DFT results

bare Si(100), with buckled dimers (p(2×2)) versus methylated amorphous SiO2 (a model of SiOCH), with 2.8 Si-CH3 and 1.4 OH per nm², initial uptake of SiH4 with no inhibitor, p_precursor = 10 Pa | transition-state theory on optB88-vdW//r2SCAN+rVV10 (no better than guessing on published processes) (remark: r2SCAN+rVV10 missed its lab check on sticking probabilities; first steps on ideal surfaces, not a film's selectivity; one patch of a glass that a learned potential made; the limits are for a further step that takes 1 s or no time; the slab may have a lower form; this approach missed its lab check on selectivity) | lower bound on log10 of the uptake rate on bare silicon relative to SiOCH at 600 °C: 6.2 | upper bound on log10 of the ratio of the uptake rate on bare Si to that on SiOCH at 600 °C: 7.3